With DFT (PBEsol), we obtain for substitutional Al on the Ge site (AlGe) in MAX-phase Ti2CGe (25% Al) a DOS within ~0.4 eV of EF of 0.393 states/eV per atom.

With revPBE, we obtain for rhombohedral PbSn2Cd3Au9 [R3] a DOS within ~0.4 eV of EF of 0.313 states/eV per atom.

With HSE06@PBE, we obtain for orthorhombic Ag2Se (100) [Cmcm] (4.6 Å film) an EA of 3.49 eV.

Calculations on cubic SnF2 [Fm-3m] with DFT (PBE) yield a GH of 15.68 GPa, a Young's modulus (Voigt–Reuss–Hill average) of 43.87 GPa, a C11 of 102.6 GPa, a C12 of 57.07 GPa, a C44 of 12.16 GPa and a Poisson's ratio (Voigt–Reuss–Hill average) of 0.399. When SnF2 (monoclinic, C2/c) is measured, the shear modulus is 12.06 GPa (single crystal, 293 K, Hill average of single-crystal constants, ultrasonic pulse) and the Poisson's ratio is 0.216 (single crystal, 293 K, Hill average of single-crystal constants, ultrasonic pulse).

Calculations on cubic Si7C [P-43m] with Tersoff (force field) yield a V/N of 16.9 Å3/atom.

With PET-MAD-S 1.6 (machine-learned potential), we obtain for orthorhombic Zr2HfCN2 [Immm] a GH of 152.4 GPa and a Young's modulus (Voigt–Reuss–Hill average) of 366.4 GPa.

With DFT-LDA, we obtain for substitutional Cu on the Co site (CuCo) in CoPdO2 delafossite (1 in 7) (remark: doubtful: it includes the strain energy of another functional's geometry) a ΔE_sub of 1.99 eV.

With DFT (PBEsol), we obtain for HfTiO4 [P21/m] an ε(0) of 10.4. When HfTiO4 (Pbcn) is measured, the static permittivity is 33.3 (ceramic, quenched (high) form).

Calculations on the neutral Te vacancy (VTe) in rhombohedral Sb2Se2Te [R-3m] (35-atom cell, from the pure elements) with PET-MAD-S 1.6+D3(BJ) (machine-learned potential) yield a defect formation enthalpy ΔHf of 1.36 eV.

With DFT (PBE), we obtain for monoclinic GaAlScN3 (010) [C2/c] (4.6 Å film) a mean nearest-neighbor separation of 2.063 Å, a vertical distance between the film's topmost and bottommost nuclei of 2.973 Å and a shortest interatomic distance of 2.034 Å.

Calculations on tetragonal Al2CuRh (110) [P4/mmm] (4.2 Å film) with DFT (PBE) (remark: doubtful: it includes the strain energy of another functional's geometry) yield a surface energy σ of 1.38 J/m².

Calculations on L12 Al3Ce with DFT (PBEsol) yield a calculated bandgap of 0.00 eV. As measured, Al3Ce (P63/mmc) has a band gap of 0 eV (a metal, no gap).